DFT results

crystal & symmetry & case & functional & remark & result & experiment \\
\hline
DyPd₂In & Fm3̄m, no. 225 & - & PBEsol+U & doubtful: the run may have ended in a false, metastable or unconverged electronic or spin state & total magnetic moment per atom 1.1 μB/atom & - \\
TiV₂Si₆ & C222, no. 21 & neutral vanadium-site vacancy, 36-atom cell, from the pure elements & HSE06 & doubtful: it includes the strain energy of another functional's geometry & formation energy E_f 4.1 eV & - \\
ilmenite nickel titanate & R3̄, no. 148 & - & DD-RSH-CAM & not the ground state & computed maximum gap around the Fermi energy 5.182 eV; computed energy of the lowest unoccupied state relative to the highest occupied state 5.182 eV; maximum spin magnetic moment on a single atom 1.811 μB & ordered moment 2.3 μB (for Ni, neutron diffraction) \\
La₅NS₄ & R3̄m, no. 166 & - & SevenNet-0 (machine-learned potential) & without LO-TO splitting & ω_max(Γ) 284 cm-1 & - \\
Zr3NbC2N2 & P-6m2 & - & PET-OMat-S (machine-learned potential) & - & elastic constant C44 113.5 GPa; Voigt-Reuss-Hill Poisson ratio ν_VRH 0.255; longitudinal wave velocity of the polycrystalline aggregate 7.628 km/s; transverse acoustic velocity vT in polycrystalline form 4.375 km/s; elastic-constant Debye temperature TD 629.1 K & - \\
ScZrSi & P31m, no. 157 & - & HSEsol & - & density of states N(E) averaged over approximately EF ± 0.4 eV 0.761 states/eV per atom & - \\
V₄Cu₃Ni & Fmm2, no. 42 & - & PBEsol & - & V/N 12 Å^3/atom & - \\
NaCl-type magnesium telluride & - & - & vdW-DF-cx & doubtful & hole effective mass mh* harmonically averaged over directions 0.440 mₑ & - \\
Pt₄CoCuAl₆ & I4/mmm, no. 139 & - & r2SCAN & doubtful: the cell and its end members may not have kept one structure & excess enthalpy over a mechanical mixture of P4/mmm Pt₂CoAl₃ and P4/mmm Pt₂CuAl₃ 5.574 meV atom⁻¹ & - \\
Pb₄Cd₃Te₂SSe₄ & Cm, no. 8 & - & MS-B86bl & doubtful: it includes the strain energy of another functional's geometry & excess enthalpy over a mechanical mixture of Cm Pb₄Cd₃S₃Se₄ and Cm Pb₄Cd₃Te₃Se₄ 5.883 meV atom⁻¹ & - \\
SrCu₂Si₂ & I4/mmm, no. 139 & - & PBEsol & - & enthalpy of formation -0.4 eV atom⁻¹ & - \\
SrZnO₂ (strontium zinc oxide) & P3₁21, no. 152 & (101̄0) surface plane, 11.4 Å film & rigid-ion Morse (force field) & - & surface formation energy 1.1 J m⁻² & - \\
CaAl₂Te₄ & Cccm, no. 66 & Bi substitutional on Te (site 2 of 2), 1 in 16 & PBEsol & - & substitution energy 1.9 eV & - \\
Mn₂Fe₃Pd(010) & C2/m, no. 12 & 5.3 Å film & HSE06 & - & computed band gap 0.0 eV & - \\
KScSeTe & R3m & neutral K vacancy, 28-atom cell, from the pure elements & HSE06 & doubtful: it includes the strain energy of another functional's geometry & formation energy E_f 2.6 eV & - \\
Y₃NiLiCuAl₃ & P6̄2c, no. 190 & - & optPBE-vdW & doubtful: it includes the strain energy of another functional's geometry & excess enthalpy over a mechanical mixture of P6̄2m Y₃NiCu₂Al₃ and P6̄2m Y₃NiLi₂Al₃ 8.627 meV atom⁻¹ & - \\
Rh4As4Te3Se & R3 & - & HSE06 & - & computed band gap 0.9 eV & - \\
SiSn & P-3m1 & (10-10) surface, 3.7 Å film, hydrogen-capped & r2SCAN & - & electron affinity χ 3.2 eV & - \\
MgLa2RhO6 & P21/c & (010) surface, 5.6 Å film & PBEsol & - & total magnetic moment per atom 0.1 μB/atom & - \\
Rh₃Co₇ & Cm, no. 8 & Ag substitutional on Rh (next to 10 Co and 2 Rh), 1 in 9 & r2SCAN & - & density of states N(E) averaged over approximately EF ± 0.4 eV 0.824 states/eV per atom; spin polarization near the Fermi level -59.04 %; M_tot per cell 45.28 μB; maximum spin magnetic moment on a single atom 2.051 μB & - \\
indium vanadate-I & - & Hg substitutional on In (site 1 of 2), 1 in 4 & r2SCAN & - & M_tot per cell 1 μB; maximum spin magnetic moment on a single atom 0.172 μB & - \\
IrNi₅(010) & Cm, no. 8 & 6.4 Å film & PBEsol & - & density of states N(E) averaged over approximately EF ± 0.2 eV 1.650 states/eV per atom; spin polarization near the Fermi level -55.92 %; maximum spin magnetic moment on a single atom 0.808 μB & - \\
W2Ti3V3Si8 & Pmm2 & Mn substituting for W (next to 6 Si, 2 Ti and 4 W), 1 in 4 & PBEsol & - & substitution energy -0.4 eV & - \\
Ca₃NTe & Pm3̄m, no. 221 & neutral Te-site vacancy, 40-atom cell & r2SCAN & - & density of states N(E) averaged over approximately EF ± 0.4 eV 0.379 states/eV per atom & - \\